DFT results

La2SnSi2 (P4/mbm, tetragonal) by DFT-r2SCAN -> σ_abs/V for a small spherical nanoparticle in water at λ = 400–700 nm 14 μm²/μm³, σ_abs/V for a small spherical nanoparticle in water at λ = 700–1350 nm 5.4 μm²/μm³
Au2SnF8 (P-1, triclinic) by r2SCAN+rVV10 -> formation energy from the elements -1.76 eV per atom
K2NaAs (P63/mmc, hexagonal) by r2SCAN+rVV10 -> EFG Vzz (K) -0.84 ×10²¹ V/m², asymmetry parameter η of the K EFG tensor 0.00, K NQCC (absolute value) 1.23 MHz, highest K NQR frequency 0.615 MHz, EFG Vzz (Na) 1.99 ×10²¹ V/m², asymmetry parameter η of the Na EFG tensor 0.00
FrLiCu2Cl4 (I222, orthorhombic) by r2SCAN with spin–orbit coupling -> r²SCAN energy gap with spin-orbit interaction 2.77 eV
Na4GaBr5 (C2/m, monoclinic) by r2SCAN+rVV10 -> average Bader volume per Na atom 9.6 Å3, average Bader volume per Ga atom 23.2 Å3, average Bader volume per Br atom 40.9 Å3
Pd13Al5 (C2/m) by DFT-r2SCAN -> average QTAIM charge of Pd -0.73 e, average QTAIM charge of Al 1.90 e
La8FePd2 (C2/m) by DFT-r2SCAN -> shortest La–Fe distance 2.60 Å, shortest La–Pd distance 2.80 Å
Ag6Zn6Ga (P6/mmm, hexagonal) by DFT-r2SCAN -> hyperbolic bandwidth 0.00 eV, mean imaginary part of the interband dielectric function from 800 to 2500 nm 64